[r²SCAN ΔSCF] a-InGaZnO4, Zn atom (neighbours O at 1.90, 1.93, 1.98 and 2.03 Å; nearest metal Ga at 2.99 Å; 2.45 Å from the defect) at interstitial H (charge +1; as a hydroxyl; nearest metals Ga at 2.3 Å, Zn at 2.5 Å, Zn at 2.5 Å, In at 2.6 Å and Zn at 2.7 Å) (remark: not checked against measurements; a learned potential made the glass; without the cell's charged background, about 0.2 eV higher per unit of positive charge): core-level Zn 2p binding-energy shift (relative to its element's mean in the defect-free film) = 0.04 eV
[r²SCAN ΔSCF] β-Si3N4 (space group P63/m), interstitial H atom, charge +1, atom: N with 1 H at 1.08 Å and 3 Si at 1.83 Å, 1.1 Å from the defect (remark: such values missed their lab check): core-level N 1s binding-energy shift (relative to the same site in the perfect crystal) = 2.25 eV, core-level N 1s binding-energy shift (relative to the mean over N's sites in the perfect crystal) = 1.95 eV, initial-state part of the N 1s shift (relative to the same site in the perfect crystal) = 2.24 eV, final-state (screening) part of the N 1s shift (relative to the same site in the perfect crystal) = 0.01 eV
[r²SCAN+rVV10] InP(110) surface carrying 10.9 adsorbed chlorine atoms per nm², with no adsorbates beforehand, 1.47 nm² supercell (remark: a rebuilt layer, which a real surface needn't reach; this method missed its lab check on level shifts): highest occupied level of the slab's upper half (relative to vacuum) = -6.35 eV, lowest unoccupied level of the slab's upper half (relative to vacuum) = -4.59 eV
[PBEsol] CsCl-type NiAl, Au-on-Al substitution (remark: not checked against measurements): change in formation energy at a hydrostatic volume change of -1.5% = 73 meV, change in formation energy at a hydrostatic volume change of +1.5% = -68 meV, change in formation energy at -2% biaxial strain in the (001) plane = 29 meV, change in formation energy at +2% biaxial strain in the (001) plane = -103 meV, change in formation energy at -1% strain under uniaxial stress along [100] = 6 meV, change in formation energy at +1% strain under uniaxial stress along [100] = -13 meV